ReRuFeAl in F-43m was studied in r2SCAN (remark: doubtful; without LO-TO splitting), where its top zone-centre optical mode equals 320 cm-1.
Within EAM (force field), Fe4Ni5Pt in Amm2 (remark: without LO-TO splitting) is found to have a top zone-centre optical mode of 300 cm-1.